| Formula | Symmetry | Theory | Remark | Normalized volume derivative of the magnetic moment, (V/M)(dM/dV) | Modulus of hydrostatic compression [GPa] | experimental value |
|---|---|---|---|---|---|---|
| CeB2C2 | No. 127 | r2SCAN | - | 1.49 | 129 | - |
| TbCr2Si2 | I4/mmm | r2SCAN | 4f moments left out | 1.06 | 102 | - |
| BaEuMgSb2 | No. 36 | r2SCAN+rVV10 | - | -0.02 | 34.0 | - |
| barium cuprate | No. 152 | r2SCAN | - | 0.12 | 87.9 | BaCuO2 (Im-3m): bulk modulus 114 GPa |
| EuPtIn4 | Cmcm | r2SCAN | - | 0.02 | 66.1 | - |
| Y3Ge2 | No. 127 | r2SCAN | - | 0.03 | 75.6 | - |
| YCo2Zn3 | No. 74 | r2SCAN | - | 1.21 | 108 | - |
| V5W4Zn | P4/mmm | r2SCAN | - | 14.1 | 208 | - |
| CuMnCr4Se8 | No. 216 | r2SCAN | - | 0.45 | 76.6 | - |
| TiFePt2 | I4/mmm | r2SCAN | - | 0.77 | 218 | - |
| Sc3As2 | P4/m | r2SCAN | - | 1.29 | 84.0 | - |
| MnAg2Au5 | I4/mmm | r2SCAN | - | 0.24 | 133 | - |
| MnAl5 | No. 182 | r2SCAN | - | 1.83 | 82.0 | - |
| TiAgZn4 | No. 191 | r2SCAN | - | 5.42 | 101 | - |
| La9In2Al | No. 123 | r2SCAN | - | 12.8 | 37.1 | - |
| Cr3Ga | No. 223 | r2SCAN | - | 0.99 | 91.9 | - |
| SrCrNiP2 | No. 119 | r2SCAN | - | 1.26 | 76.5 | - |
| wurtzite-stannite Cu2MnGeS4 | - | r2SCAN | - | 0.09 | 77.1 | - |
| LiFe(AsO4)(OH) | No. 2 | r2SCAN+U | - | 0.03 | 81.2 | - |
| CrNiAl2 | No. 123 | r2SCAN | - | 1.94 | 125 | - |
| Sc8PtZn2 | No. 12 | r2SCAN | - | 1.84 | 72.0 | - |
| BaRh2SnSb | P4/nmm | r2SCAN | - | 1.91 | 92.1 | - |
| Er3Fe4Ge4 | Immm | r2SCAN | 4f moments left out | 0.70 | 106 | - |
| Sc2InSe | No. 160 | r2SCAN | - | 2.99 | 72.1 | - |